Computed values

isolated slab with 3 metal-atom layers built from bulk ferroelectric Pca21 ZrO2 in the (111) orientation, polarized along c, with OH⁻ and H⁺ bound to the positive and negative surfaces respectively, each at a coverage of 1 per 46 Å² | r2SCAN+rVV10 (remark: not checked against measurements) | mean bond length in cation plane 1 from the P+ surface: 2.150 Å | mean bond length in cation plane 2 from the P+ surface: 2.147 Å | mean bond length in cation plane 3 from the P+ surface: 2.126 Å
isolated slab with 6 metal-atom layers built from bulk ferroelectric Pca21 HfO2 in the (111) orientation, c as the polar axis, negative surface decorated with H⁺ and positive surface with OH⁻, 2 of each per 1×2 cell of area 90 Å² | r2SCAN+rVV10 (remark: not checked against measurements) | mean bond length in cation plane 1 from the P+ surface: 2.138 Å | mean bond length in cation plane 2 from the P+ surface: 2.131 Å | mean bond length in cation plane 3 from the P+ surface: 2.132 Å | mean bond length in cation plane 4 from the P+ surface: 2.131 Å | mean bond length in cation plane 5 from the P+ surface: 2.130 Å | mean bond length in cation plane 6 from the P+ surface: 2.110 Å